At the r2SCAN level, ordered Sc0.25Ga0.75N [No. 8] shows a mean static permittivity of 10.9, a mean polar phonon of 90 meV and a mean phonon of 50 meV. At the r2SCAN level, HfZr3O8 [I-42m] shows a mean static permittivity of 56.7, a mean polar phonon of 66 meV and a mean phonon of 46 meV. According to r2SCAN, Cu2ZnSiSeS3 [Cm] has a mean static permittivity of 9.5, a mean polar phonon of 36 meV and a mean phonon of 27 meV. At the r2SCAN level, BaGe7P12 [No. 148] shows a mean static permittivity of 16.2, a mean polar phonon of 15 meV and a mean phonon of 30 meV. According to r2SCAN, Mg3MoN4 (magnesium molybdenum nitride) [No. 31] has a mean static permittivity of 9.5, a mean polar phonon of 85 meV and a mean phonon of 53 meV. At the r2SCAN level, InGa7N8 [Cm] shows a mean static permittivity of 10.3, a mean polar phonon of 88 meV and a mean phonon of 51 meV. At the r2SCAN level, Na2PdC2 (sodium palladium carbide) [No. 164] shows a mean static permittivity of 10.6, a mean polar phonon of 23 meV and a mean phonon of 42 meV. At the r2SCAN level, ordered Sc0.125Ga0.875N [No. 8] shows a mean static permittivity of 10.3, a mean polar phonon of 91 meV and a mean phonon of 52 meV. At the r2SCAN level, ordered Ga0.125Al0.875N [No. 8] shows a mean static permittivity of 8.3, a mean polar phonon of 110 meV and a mean phonon of 64 meV. At the r2SCAN level, Ca2NF [No. 227] shows a mean static permittivity of 20.0, a mean polar phonon of 52 meV and a mean phonon of 32 meV. According to r2SCAN, CdZn7Se8 [F-43m] has a mean static permittivity of 9.7, a mean polar phonon of 30 meV and a mean phonon of 18 meV. At the r2SCAN level, delafossite AgAlO2 [R-3m] shows a mean static permittivity of 9.9, a mean polar phonon of 68 meV and a mean phonon of 49 meV. At the r2SCAN level, CdGaSbTe [No. 160] shows a mean static permittivity of 14.5, a mean polar phonon of 23 meV and a mean phonon of 15 meV. According to r2SCAN, Zn2InPN4 [No. 31] has a mean static permittivity of 10.7, a mean polar phonon of 79 meV and a mean phonon of 54 meV. At the r2SCAN level, Lu4Zr3O12 [P1] shows a mean static permittivity of 22.1, a mean polar phonon of 70 meV and a mean phonon of 42 meV. At the r2SCAN level, CdAlAsSe [No. 160] shows a mean static permittivity of 10.2, a mean polar phonon of 31 meV and a mean phonon of 22 meV.